r2SCAN+rVV10 gives a 2-atom Cu cluster adsorbed on F-passivated Si(100)-2×1, one F bonded to every dimer atom (lowest-energy structure found, surface reactions included) (remark: an atom lies within the surface; it reacts with the surface, and a lower structure may well be missing) a min. d(Cu–Cu), intracluster of 2.35 Å, a minimum distance to surface Si atoms of 2.24 Å, a cluster charge by Bader (QTAIM) partitioning of 0.04 e, a m_s of the cluster (Hirshfeld, net) of 0.0 Bohr magnetons and a binding energy of the cluster to the surface, relative to the free cluster in the same frozen geometry (positive if bound) of 3.31 eV.